{"formula": "NbRh5", "sg": "No. 65", "case": "(001) plane strained biaxially by +2.4%, remaining dimensions unchanged", "xc": "r2SCAN", "lowest optical phonon at the zone centre (negative if imaginary) [cm⁻¹]": 123.2}
{"formula": "ordered Mg0.25Cd0.25Hg0.25Zn0.25O", "sg": "No. 8", "xc": "HSE06", "computed band gap [eV]": 1.00}
{"formula": "SrCu2Si2", "sg": "I4/mmm", "xc": "rSCAN", "remark": "doubtful: it includes the strain energy of another functional's geometry", "formation energy [eV/atom]": -0.36}
{"formula": "LiNbSe3", "sg": "No. 161", "xc": "HISS+SOC", "highest zone-centre vibration of the computed cell [cm⁻¹]": 323.1}